Simulation summary

According to r²SCAN, Mn4Ni (001) (I4/m) has a surface energy σ of 1.77 J m⁻². At the r²SCAN level, Tl2W2O7 (1-10) (P-1) (remark: perhaps lowered by a distortion) shows a surface energy σ of 0.25 J m⁻².